DFT results

ZrSiO4 in I41/amd, N on O's site next to Y on Zr's site, charge 0, spin 1, about Cs symmetry, nucleus: O with 1 Si at 1.58 Å, 1 Zr at 2.16 Å and 1 Y at 2.38 Å, 2.61 Å from the atom with the most spin by PBEsol on HSE06 geometries => ¹⁷O hyperfine coupling (Axx + Ayy + Azz)/3 -1.75 MHz, electron–nuclear dipolar coupling constant T for ¹⁷O (A∥ = A_iso + 2T) -3.48 MHz, e²qQ/h for ¹⁷O -2.57 MHz, local spin population from Voronoi analysis 0.061 electrons
zircon-type HfSiO4, Si-Ti pair (Si_Hf–Ti_Hf), charge -1, spin 1/2, about Cs symmetry, nucleus: O with 2 Si at 1.64 to 1.69 Å, 2.84 Å from the atom with the most spin by hybrid DFT (HSE06) => ¹⁷O hyperfine coupling (Axx + Ayy + Azz)/3 -9.11 MHz, electron–nuclear dipolar coupling constant T for ¹⁷O (A∥ = A_iso + 2T) -2.62 MHz, e²qQ/h for ¹⁷O -7.53 MHz, quadrupole asymmetry parameter 0.12, local spin population from Voronoi analysis 0.020 electrons, PAW-sphere s spin population of the atom 0.001 electrons
HfZrO4 in Pc, Ta on Hf's site next to a vacancy of O, polar orthorhombic phase, Hf and Zr in alternate (001) planes, charge -2, spin 1/2, on the O site with 1 Hf and 2 Zr at a mean 2.11 Å, about C1 symmetry, nucleus: O with 2 Zr at 2.03 to 2.16 Å and 1 Hf at 2.09 Å, 3.61 Å from the atom with the most spin by DD-PBE0 on HSE06 geometries => ¹⁷O hyperfine coupling (Axx + Ayy + Azz)/3 -6.30 MHz, electron–nuclear dipolar coupling constant T for ¹⁷O (A∥ = A_iso + 2T) -2.35 MHz, local spin population from Voronoi analysis 0.026 electrons
m-HfO2, Ti-Li pair (Ti_Hf–Li_i), charge 0, spin 1/2, about C1 symmetry, nucleus: O with 2 Hf at 2.04 to 2.12 Å, 1 Li at 2.10 Å and 1 Ti at 2.12 Å, 2.12 Å from the atom with the most spin by DD-PBE0 on HSE06 geometries => ¹⁷O hyperfine coupling (Axx + Ayy + Azz)/3 2.19 MHz, electron–nuclear dipolar coupling constant T for ¹⁷O (A∥ = A_iso + 2T) -2.55 MHz, e²qQ/h for ¹⁷O -1.36 MHz, local spin population from Voronoi analysis 0.017 electrons
MgO, substitutional Na on the Mg site, charge 0, spin 1/2, about Cs symmetry, nucleus: O with 6 Mg at 2.08 to 2.12 Å, 2.92 Å from the atom with the most spin by PBEsol on HSE06 geometries (remark: HSE06, which gave the structure, may spread the hole too far; its structure isn't quite that of the measured centre) => ¹⁷O hyperfine coupling (Axx + Ayy + Azz)/3 -0.51 MHz, electron–nuclear dipolar coupling constant T for ¹⁷O (A∥ = A_iso + 2T) -3.74 MHz, e²qQ/h for ¹⁷O -0.47 MHz, local spin population from Voronoi analysis 0.024 electrons
hexagonal La2O3 in P-3m1, substitutional Co on the La site, charge +3, spin 5/2, about Cs symmetry, nucleus: O with 1 Co at 1.83 Å and 3 La at 2.40 to 2.44 Å, 1.83 Å from the atom with the most spin by PBEsol on HSE06 geometries (remark: a lower, rearranged state exists; not a gapped ground state in this method) => ¹⁷O hyperfine coupling (Axx + Ayy + Azz)/3 -10.7 MHz, electron–nuclear dipolar coupling constant T for ¹⁷O (A∥ = A_iso + 2T) -3.07 MHz, e²qQ/h for ¹⁷O -3.11 MHz, local spin population from Voronoi analysis 0.344 electrons
rutile TiO2 in P42/mnm, Ni on Ti's site, charge +2, spin 1, about Cs symmetry, nucleus: O with 1 Ni at 1.85 Å and 2 Ti at 1.95 to 1.98 Å, 2.79 Å from the atom with the most spin, mean of 2 alike by PBEsol on HSE06 geometries (remark: a lower, rearranged state exists; the ground state is unsure; not a gapped ground state in this method) => ¹⁷O hyperfine coupling (Axx + Ayy + Azz)/3 0.76 MHz, electron–nuclear dipolar coupling constant T for ¹⁷O (A∥ = A_iso + 2T) 2.95 MHz, e²qQ/h for ¹⁷O -5.90 MHz, local spin population from Voronoi analysis 0.028 electrons
α-Al2O3 in R-3c, La-Cu pair (La_Al–Cu_i), charge 0, spin 1/2, about C1 symmetry, nucleus: O with 4 Al at 1.87 to 2.09 Å, 3.32 Å from the atom with the most spin by PBEsol on HSE06 geometries (remark: this charge is never the stable one) => ¹⁷O hyperfine coupling (Axx + Ayy + Azz)/3 -30.8 MHz, electron–nuclear dipolar coupling constant T for ¹⁷O (A∥ = A_iso + 2T) -2.18 MHz, e²qQ/h for ¹⁷O 1.53 MHz, local spin population from Voronoi analysis 0.022 electrons
cubic In2O3, Mg-Si pair (Mg_In–Si_In), charge +1, spin 1/2, on the In site with 6 O at a mean 2.18 Å and the In site with 6 O at a mean 2.19 Å, about C1 symmetry, nucleus: O with 4 In at 2.13 to 2.23 Å, 2.67 Å from the atom with the most spin by hybrid DFT (HSE06) (remark: a lower, rearranged state exists) => ¹⁷O hyperfine coupling (Axx + Ayy + Azz)/3 -4.79 MHz, electron–nuclear dipolar coupling constant T for ¹⁷O (A∥ = A_iso + 2T) -7.28 MHz, e²qQ/h for ¹⁷O 0.85 MHz, quadrupole asymmetry parameter 0.86, local spin population from Voronoi analysis 0.037 electrons, PAW-sphere s spin population of the atom 0.001 electrons
cubic Y2O3 in Ia-3, Sb on Y's site, charge +1, spin 1/2, on the Y site with 6 O at a mean 2.28 Å, about C3 symmetry, nucleus: O with 1 Sb at 2.22 Å and 3 Y at 2.29 to 2.35 Å, 2.22 Å from the atom with the most spin, mean of 3 alike by DD-PBE0 on HSE06 geometries (remark: this charge is never the stable one) => ¹⁷O hyperfine coupling (Axx + Ayy + Azz)/3 -80.1 MHz, electron–nuclear dipolar coupling constant T for ¹⁷O (A∥ = A_iso + 2T) -17.9 MHz, e²qQ/h for ¹⁷O -3.95 MHz, local spin population from Voronoi analysis 0.120 electrons
beta-Ga2O3 in C2/m, substitutional Ir on the Ga site, charge +1, spin 1/2, on the Ga site with 6 O at a mean 2.00 Å, about Cs symmetry, nucleus: O with 2 Ga at 1.88 Å and 1 Ir at 1.95 Å, 1.95 Å from the atom with the most spin by r2SCAN on HSE06 geometries (remark: in a test radical the isotropic part was over 25% off the all-electron value) => ¹⁷O hyperfine coupling (Axx + Ayy + Azz)/3 -22.6 MHz, electron–nuclear dipolar coupling constant T for ¹⁷O (A∥ = A_iso + 2T) -23.1 MHz
tetragonal GeO2, substitutional vanadium on the Ge site, charge -1, spin 1, about D2h symmetry, nucleus: O with 3 Ge at 1.86 to 1.93 Å, 3.46 Å from the atom with the most spin, mean of 4 alike by hybrid DFT (HSE06) => ¹⁷O hyperfine coupling (Axx + Ayy + Azz)/3 -1.83 MHz, electron–nuclear dipolar coupling constant T for ¹⁷O (A∥ = A_iso + 2T) -0.26 MHz, e²qQ/h for ¹⁷O 7.96 MHz, quadrupole asymmetry parameter 0.01, local spin population from Voronoi analysis 0.002 electrons, p-projected spin magnetization within the atom's PAW sphere 0.001 electrons
monoclinic ZrO2, N-Y pair (N_O–Y_Zr), charge +3, spin 1/2, on the O site with 3 Zr at a mean 2.09 Å, about C1 symmetry, nucleus: O with 4 Zr at 2.13 to 2.27 Å, 2.56 Å from the atom with the most spin by r2SCAN on HSE06 geometries (remark: in a test radical the isotropic part was over 25% off the all-electron value) => ¹⁷O hyperfine coupling (Axx + Ayy + Azz)/3 -10.4 MHz, electron–nuclear dipolar coupling constant T for ¹⁷O (A∥ = A_iso + 2T) -3.52 MHz
α-quartz SiO2 in P3221, Ge-Cu pair (Ge_Si–Cu_i), charge 0, spin 1/2, about C1 symmetry, nucleus: O with 2 Si at 1.65 to 1.66 Å and 1 Cu at 1.98 Å, 1.98 Å from the atom with the most spin by DD-PBE0 on HSE06 geometries (remark: this charge is never the stable one) => ¹⁷O hyperfine coupling (Axx + Ayy + Azz)/3 -18.9 MHz, electron–nuclear dipolar coupling constant T for ¹⁷O (A∥ = A_iso + 2T) -2.88 MHz, local spin population from Voronoi analysis 0.017 electrons
ZnO, Ga-N pair (Ga_Zn–N_O), charge +1, spin 1/2, about Cs symmetry, nucleus: O with 4 Zn at 1.93 to 2.00 Å, 3.31 Å from the atom with the most spin, mean of 2 alike by PBEsol on HSE06 geometries => ¹⁷O hyperfine coupling (Axx + Ayy + Azz)/3 -0.04 MHz, electron–nuclear dipolar coupling constant T for ¹⁷O (A∥ = A_iso + 2T) -4.34 MHz, e²qQ/h for ¹⁷O -0.34 MHz, local spin population from Voronoi analysis 0.024 electrons